First-principles data

r2SCAN meta-GGA gives V_O near the a-Al₂O₃/bixbyite-In₂O₃(001) interface (z = 0.0 Å into amorphous Al₂O₃, with z = 0 at interface 2) (remark: one site in one model; one charge is only metastable; a nearby site is lower; a lower state of another sort isn't counted; includes a wider rearrangement of the stack; a lower structure may be missing; the same calculation in HSE06 missed its lab check) a +2/+1 transition level above the VBM of bixbyite In₂O₃ of 2.24 eV.